First-principles data

According to LDA, a Nb-on-Zr substitution in orthorhombic ZrO2 (space group Pca21, no. 29) (substituted fraction x = 1/8) (remark: doubtful: it includes the strain energy of another functional's geometry) has a ΔE_sub of 3.37 eV.
At the PBE level, a Sb-on-Ge substitution in tetragonal CeCu2Ge2 (space group I4/mmm, no. 139) (substituted fraction x = 1/10) shows a ΔE_sub of 0.38 eV.
At the LDA level, an In-on-Mg substitution (site 3 of 3) in monoclinic Mg5Se2Te3 (space group C2/m, no. 12) (substituted fraction x = 1/15) shows a ΔE_sub of 1.66 eV.
At the RPBE level, an Y-on-Ca substitution in tetragonal SrCaF4 (space group P4/mmm, no. 123) (substituted fraction x = 1/4) (remark: doubtful: it includes the strain energy of another functional's geometry) shows a ΔE_sub of 2.20 eV.
At the PBEsol level, a S-on-N substitution (site 1 of 2) in beta-Si3N4 (space group P63/m, no. 176) (substituted fraction x = 1/24) shows a ΔE_sub of 5.54 eV.
According to revPBE, a Zn-on-Ga substitution (site 2 of 2) in monoclinic GaAlAs2 (space group Cm, no. 8) (substituted fraction x = 1/9) (remark: doubtful: it includes the strain energy of another functional's geometry) has a ΔE_sub of 0.83 eV.
At the r2SCAN+SOC level, Zr substituting for Nb in Nb (space group I4/mmm) (under +1.5% of biaxial strain in the (001) plane, 1 in 32) (remark: doubtful: it includes the strain energy of another functional's geometry) shows a ΔE_sub of 0.36 eV.
According to PBE, a B-on-C substitution (site 4 of 6) in monoclinic SnSi5C6 (space group Cm, no. 8) (substituted fraction x = 1/12) has a ΔE_sub of 1.63 eV.